{"compound": "solute SiF₃-SbH₂ in liquid H2O", "system": "starting structure, before any attack on the bond at the dash", "method": "B3LYP-D4/C-PCM", "d(Si–Sb) for the bond to the leaving group [Å]": 2.571}